First-principles data

* hafnium triselenide (P21/m), excess electron self-trapped as a small polaron: r2SCAN+rVV10 (remark: no self-trapped carrier was found) energy gain of the trapped state over the delocalized state 0.00 eV
* LaSi2P6 (Cmc21), self-trapped hole (STH): r²SCAN (remark: no self-trapped carrier was found) energy gain of the trapped state over the delocalized state 0.00 eV